{"compound": "Sr2GaNbO6", "space_group": "I4/m", "method": "r2SCAN", "ΔH_f [eV per atom]": -2.98}
{"compound": "Ca3Al3N5", "space_group": "P-1, #2", "method": "HSE06", "electronic contribution to the dielectric constant": 4.57, "optical refractive index": 2.14, "birefringence magnitude": 0.032, "reflectivity below the band gap": 0.131, "electronic polarisability [Å³ per formula unit]": 18.8}
{"compound": "L21 ScCu2Ga", "method": "r2SCAN", "phonon energy at 50% accumulation of the 77 K electrical resistivity [meV]": 8.8}
{"compound": "RbEuSiS4", "space_group": "P212121, #19", "method": "r2SCAN+rVV10", "vibrational free energy F_vib at T = 50 K [meV/atom]": 38, "vibrational free energy F_vib at T = 100 K [meV/atom]": 34, "vibrational free energy F_vib at T = 200 K [meV/atom]": 14, "vibrational free energy F_vib at T = 298 K [meV/atom]": -15, "vibrational free energy F_vib at T = 600 K [meV/atom]": -147, "vibrational free energy F_vib at T = 1000 K [meV/atom]": -379}